DFT-r2SCAN predicts that an O atom (bonded to 2 In and 1 Ga; 2.99 Å from the defect) at interstitial H (charge -1; as H on metal; nearest metals In at 1.9 Å, In at 1.9 Å, Zn at 2.9 Å, Ga at 3.1 Å and Zn at 3.7 Å) in a-InGaZnO4 obtained at a quenching rate of 270 K ps⁻¹ (remark: such values missed their lab check; a learned potential made the glass; usually not the lowest form at this charge) has a quadrupole coupling C_Q of ¹⁷O of 5.53 MHz and a field-gradient asymmetry η of 0.85.
DFT-r2SCAN predicts that an O atom (bonded to 2 Ga and 1 Zn; 3.02 Å from the defect) at interstitial H (charge -1; as H on metal; nearest metals Ga at 1.7 Å, Ga at 1.8 Å, Ga at 3.2 Å, Ga at 3.3 Å and Ga at 3.6 Å) in amorphous Ga-Zn oxide (Ga:Zn = 2:1) (remark: such values missed their lab check; a learned potential made the glass; usually not the lowest form at this charge; includes a lasting rearrangement of the glass) has a quadrupole coupling C_Q of ¹⁷O of 4.71 MHz and a field-gradient asymmetry η of 0.77.
LAK on r2SCAN geometries predicts that an O atom (bonded to 2 In and 1 Ga; 3.27 Å from the defect) at interstitial H (charge -1; as H on metal; nearest metals In at 1.8 Å, Ga at 2.4 Å, In at 2.6 Å, In at 3.2 Å and Zn at 3.4 Å) in In-Ga-Zn oxide (amorphous, 2:1:1 metal atomic ratio) (remark: such values missed their lab check; a learned potential made the glass; usually not the lowest form at this charge; includes a lasting rearrangement of the glass) has a quadrupole coupling C_Q of ¹⁷O of 5.11 MHz.
LAK on r2SCAN geometries gives an O atom (neighbours Zn at 1.91 Å (which has 4 O), Ga at 1.95 Å (6 O), Ga at 1.97 Å (4 O); 2.42 Å from the defect) at interstitial H (charge -1; as H on metal; nearest metals In at 1.8 Å, Ga at 1.9 Å, Zn at 3.3 Å, In at 3.4 Å and In at 3.4 Å) in In-Ga-Zn oxide (amorphous, 2:2:1 metal atomic ratio) (remark: such values missed their lab check; a learned potential made the glass; usually not the lowest form at this charge; includes a lasting rearrangement of the glass) a quadrupole coupling C_Q of ¹⁷O of 4.84 MHz and a field-gradient asymmetry η of 0.69.
HSE06 on r2SCAN geometries gives an O atom (bonded to 2 In and 2 Zn; 2.86 Å from the defect) at an O vacancy holding one H (charge -1; as H on metal; the missing O was bonded to 1 In, 1 Ga and 1 Zn; nearest metals Zn at 1.8 Å, In at 2.3 Å, Ga at 2.8 Å, Zn at 3.2 Å and Ga at 3.5 Å) in In-Ga-Zn oxide (amorphous, 1:3:2 metal atomic ratio) (remark: such values missed their lab check; a learned potential made the glass; metals trap two of the electrons, and in HSE06 such forms are almost never as stable as charge +1; includes a lasting rearrangement of the glass) a quadrupole coupling C_Q of ¹⁷O of 3.40 MHz.
LAK on r2SCAN geometries gives an O atom (bonded to 2 In and 1 Ga; 2.78 Å from the defect) at interstitial H (charge -1; as a hydroxyl; nearest metals In at 2.6 Å, In at 2.6 Å, In at 3.2 Å, Ga at 3.2 Å and In at 3.3 Å) in amorphous In-Ga oxide (In:Ga = 3:1) (remark: such values missed their lab check; a learned potential made the glass; it may ionize in a larger cell; metals trap two of the electrons, and in HSE06 such forms are almost never as stable as charge +1) a quadrupole coupling C_Q of ¹⁷O of 5.38 MHz.
DFT-r2SCAN predicts that an O atom (bonded to 3 In; 3.96 Å from the defect) at an O vacancy holding one H (charge -1; as H on metal; the missing O was bonded to 2 In and 2 Ga; nearest metals Ga at 1.8 Å, Ga at 2.2 Å, In at 2.3 Å, In at 2.3 Å and Ga at 3.4 Å) in amorphous In-Ga-Zn oxide (In:Ga:Zn = 4:1:1) (remark: such values missed their lab check; a learned potential made the glass; the structure isn't a minimum in HSE06; it may ionize in a larger cell; metals trap two of the electrons, and in HSE06 such forms are almost never as stable as charge +1) has a quadrupole coupling C_Q of ¹⁷O of 5.56 MHz and a field-gradient asymmetry η of 0.20.
LAK on r2SCAN geometries predicts that an O atom (bonded to 1 In, 1 Ga and 1 Zn; 3.32 Å from the defect) at an O vacancy holding one H (charge +1; as H on metal; the missing O was bonded to 1 In, 1 Ga and 1 Zn; nearest metals Ga at 1.8 Å, In at 2.1 Å, Zn at 2.4 Å, In at 3.2 Å and Zn at 3.3 Å) in In-Ga-Zn oxide (amorphous, 4:2:3 metal atomic ratio) (remark: such values missed their lab check; a learned potential made the glass) has a quadrupole coupling C_Q of ¹⁷O of 2.20 MHz.
LAK on r2SCAN geometries gives an O atom (bonded to 2 In and 2 Zn at 2.00 to 2.16 Å) in In-Ga-Zn oxide (amorphous, 3:1:2 metal atomic ratio) (pristine, quenched model 1) (remark: such values missed their lab check; a learned potential made the glass) a quadrupole coupling C_Q of ¹⁷O of -1.03 MHz.
LAK on r2SCAN geometries gives an O atom (bonded to 1 Ga and 2 Zn; 3.03 Å from the defect) at an O vacancy (charge +2; the missing O was bonded to 2 Ga and 2 Zn; nearest metals Ga at 2.5 Å, Zn at 2.6 Å, Zn at 3.0 Å, Ga at 3.1 Å and Zn at 3.1 Å) in non-crystalline Ga-Zn oxide of metal composition Ga:Zn = 1:1 (remark: such values missed their lab check; a learned potential made the glass) a quadrupole coupling C_Q of ¹⁷O of 4.97 MHz.
HSE06 on r2SCAN geometries predicts that an O atom (bonded to 3 In; 3.84 Å from the defect) at an O vacancy (charge 0; the missing O was bonded to 4 In; nearest metals In at 1.9 Å, In at 2.0 Å, In at 2.6 Å, In at 2.6 Å and In at 3.6 Å) in In-Ga-Zn oxide (amorphous, 3:1:1 metal atomic ratio) (remark: such values missed their lab check; a learned potential made the glass) has a quadrupole coupling C_Q of ¹⁷O of -4.40 MHz.
DFT-r2SCAN predicts that an O atom (bonded to 1 In and 2 Ga; 2.83 Å from the defect) at interstitial H (charge -1; as H on metal; nearest metals Ga at 1.8 Å, In at 1.9 Å, In at 2.7 Å, Ga at 2.9 Å and Ga at 3.4 Å) in amorphous In-Ga oxide (In:Ga = 1:2) (remark: such values missed their lab check; a learned potential made the glass; usually not the lowest form at this charge) has a quadrupole coupling C_Q of ¹⁷O of 4.26 MHz and a field-gradient asymmetry η of 0.62.
LAK on r2SCAN geometries predicts that an O atom (bonded to 1 In, 1 Ga and 2 Zn; 3.21 Å from the defect) at interstitial H (charge -1; as a hydroxyl; nearest metals Zn at 2.5 Å, Zn at 2.6 Å, Ga at 2.9 Å, In at 3.4 Å and Ga at 3.5 Å) in amorphous In-Ga-Zn oxide (In:Ga:Zn = 1:1:2) (remark: such values missed their lab check; a learned potential made the glass; metals trap two of the electrons, and in HSE06 such forms are almost never as stable as charge +1) has a quadrupole coupling C_Q of ¹⁷O of 2.76 MHz.
DFT-r2SCAN predicts that an O atom (bonded to 1 In, 2 Ga and 1 Zn; 2.91 Å from the defect) at an O vacancy holding one H (charge +1; as H on metal; the missing O was bonded to 3 Ga; nearest metals Ga at 1.7 Å, Ga at 2.7 Å, Zn at 3.2 Å, Ga at 3.3 Å and Zn at 3.5 Å) in In-Ga-Zn oxide (amorphous, 1:2:1 metal atomic ratio) (remark: such values missed their lab check; a learned potential made the glass) has a quadrupole coupling C_Q of ¹⁷O of -2.47 MHz and a field-gradient asymmetry η of 0.35.
LAK on r2SCAN geometries predicts that an O atom (bonded to 2 In and 2 Ga; 3.24 Å from the defect) at an O vacancy (charge +2; the missing O was bonded to 2 In, 1 Ga and 1 Zn; nearest metals Zn at 1.9 Å, Ga at 2.0 Å, In at 2.4 Å, In at 2.6 Å and Ga at 3.3 Å) in amorphous In-Ga-Zn oxide (In:Ga:Zn = 2:1:2) (remark: such values missed their lab check; a learned potential made the glass) has a quadrupole coupling C_Q of ¹⁷O of 1.96 MHz.
r2SCAN with semicore states predicts that an O atom (bonded to 3 In at 2.07 to 2.13 Å) in amorphous In-Ga-Zn oxide (In:Ga:Zn = 10:1:1) (defect-free, quenched sample 3) (remark: such values missed their lab check; a learned potential made the glass) has a quadrupole coupling C_Q of ¹⁷O of 3.71 MHz.
HSE06 on r2SCAN geometries gives an O atom (bonded to 3 Ga; 2.48 Å from the defect) at interstitial H (charge -1; as a hydroxyl; nearest metals Ga at 2.4 Å, Ga at 2.4 Å, Ga at 2.8 Å, Ga at 3.0 Å and Ga at 3.3 Å) in a-Ga2O3 (remark: such values missed their lab check; a learned potential made the glass; metals trap two of the electrons, and in HSE06 such forms are almost never as stable as charge +1; includes a lasting rearrangement of the glass) a quadrupole coupling C_Q of ¹⁷O of 5.07 MHz.